compound  case  functional  remark  infrared intensity (per cell, field normal to the surface) [km/mol]
amorphous SiO2 with a surface OH density of 4.1 nm⁻²  band of the torsion of OH bonded to Si (one mode per cell) at the reacting site before the step O-SiHCl2* + H2O → O-SiHCl(OH)* + HCl (earlier: SiHCl3 binds at O-H and loses Cl as HCl), 1.5 nm² supercell  rev-vdW-DF2  not checked against measurements; one small patch, and a learned potential made the glass; less sure, as it couples to atoms that were held  4.2
otherwise H-covered Si(110)  band of the bend of GeH bonded to Si (one mode per cell) at the reacting site after the step GeH3* → GeH* + H2(g) (at two bonded surface atoms (Si-GeH3 and Si-H)), 1.3 nm² cell  DFT (PBEsol)  not checked against measurements; the product may have lower forms  1.1